When a silver atom occupying a gallium lattice site (Ag(Ga)) in ordered Ga0.875Al0.125As (F-43m, #216) (ordered-alloy host, Wyckoff position 24g, coordinated by 4 As atoms (mean bond length 2.46 Å)) is calculated with DD-RSH-CAM, the nearest-neighbour Ag–As distance, charge state 0 is 2.51 Å, the silver displacement from the lattice site in the 0 charge state is 0.01 Å, the nearest-neighbour Ag–As distance, charge state -1 is 2.51 Å and the silver displacement from the lattice site in the -1 charge state is 0.02 Å.